Computed values

Crystal & Case & Method & Remark & Vertical transition level relative to the valence band maximum of Si₀.₇₅Ge₀.₂₅, q = +1 → 0 [eV] & Franck-Condon shift in the final state of the +1 → 0 charge transition [eV] & Mass-weighted structural difference between the equilibrium geometries in charge states +1 and 0 [amu^½ Å] \\
\hline
near-interface Si vacancy in a pseudomorphic Si₀.₇₅Ge₀.₂₅/Si(001) heterostructure & 4.8 Å into the Si from interface 1, at a site bonded to 4 Si & HSE06 & one site in one model; one charge is only metastable; this method missed its lab check & 0.06 & 0.16 & 5.6 \\
SiO₂ on Si₀.₇₅Ge₀.₂₅(001) with the in-plane lattice parameter of the Si₀.₇₅Ge₀.₂₅ fixed to that of Si & Si dangling bond (backed by two Si and one Ge, a centre of the Pb family) near the interface, 0.9 Å into the Si0.75Ge0.25 from interface 1 & HSE06 & one site in one model; one charge is only metastable; this method failed its lab check on Si and SiC & 0.09 & 0.30 & 2.5 \\